DFT results

bare Cu(111), reaction [C4H7O2]* + HfCl4 → Cl* + [C4H7O2]HfCl3* at a full inhibitor layer of butanoic acid (bound by nPrCOOH → C4H7O2* + ½ H2; 6.1 per nm²), less one molecule per cell,, 1.48 nm² cell
functional: r2SCAN+rVV10
Bader charge of the reacting Cu atom at the transition state: 0.14 e
Bader charge of the reacting O atom at the transition state: -1.27 e
Bader charge of the reacting Hf atom at the transition state: 2.58 e
Bader charge of the reacting Cl atom at the transition state: -0.59 e